DFT results

InMnTiHf [P4mm] was studied in DFT (r2SCAN), where its Hf 5d PDOS per atom integrated over occupied states equals 3.1, its barycentre of the filled part of the Hf 5d band referenced to the Fermi energy equals -2.12 eV, its Ti 3d PDOS per atom integrated over occupied states equals 2.9, its barycentre of the filled part of the Ti 3d band referenced to the Fermi energy equals -1.63 eV, its Mn 3d PDOS per atom integrated over occupied states equals 5.8 and its barycentre of the filled part of the Mn 3d band referenced to the Fermi energy equals -2.04 eV.
Pt₁₂Mn₃Ta [P4/mmm] was studied in DFT (r2SCAN), where its volume per atom equals 15 Å³/atom.
Within r2SCAN+rVV10, Ge3As2P [C2/m] is found to have a bulk modulus of 34 GPa.
C₃H₆N₆O₅ [P2₁/c] was studied in r2SCAN+rVV10, where its average Bader volume of C equals 5.9 Å3, its average Bader volume of H equals 2.6 Å3, its average Bader volume of O equals 15.0 Å3 and its average Bader volume of N equals 12.2 Å3.